Computed values

Ti3Ag4 [I4/mmm]; PET-OMat-S (machine-learned potential); E_f 0.0 eV atom⁻¹
TaTi3C2N2 [P3m1]; r2SCAN; E_f -1.1 eV atom⁻¹
HfSn2S5Se [Cm]; r2SCAN (remark: doubtful: it includes the strain energy of another functional's geometry); E_f -0.9 eV atom⁻¹
Sn3TeSe5 [P3m1]; r2SCAN; calculated bandgap 0.0 eV
CdSbP [C2], +1% uniaxial strain along [100]; HSE06; calculated bandgap 0.7 eV
CsRb2InBrCl3 [Pm]; r2SCAN (remark: doubtful); hole effective mass (harmonic mean over directions) 2.420 m_e
D022 Pd3In, P = 5 GPa; WC; mean density of states in a window of roughly ±0.2 eV centred on E_F 0.427 states/eV per atom; mean Fermi velocity ⟨v_F⟩ 6.163 10⁵ m/s
SrTe2O6 [R3]; rVV10; atomic volume 16 A^3/atom
Ir2SbAsSe2 [P2_1]; r2SCAN; calculated bandgap 1.3 eV
CuBi2VO6 [C2/m]; optB88-vdW; mean density of states in a window of roughly ±0.2 eV centred on E_F 0.275 states/eV per atom
NiTi [P21/m]; HSE06 (remark: without LO-TO splitting); ω_max(Γ) 260 cm-1
In4BiSb2Se [I-42m], +2% biaxial strain in the (100) plane; PET-OMAD-S (machine-learned potential); lowest zone-center optical phonon frequency (negative if imaginary) 35.34 cm-1
AgLaSn [P6_3/mmc], fixed MgLaSn cell; HSE06; calculated bandgap 0.0 eV
CuIn4AlTe8 [P-42m]; r2SCAN+D3(BJ)-ATM; atomic volume 34 A^3/atom
CaZn2WAs4 [I-42m]; r2SCAN; atomic volume 25 A^3/atom
WZnAl2 [I-4m2]; HSE06 (remark: doubtful: it includes the strain energy of another functional's geometry); E_f -0.1 eV atom⁻¹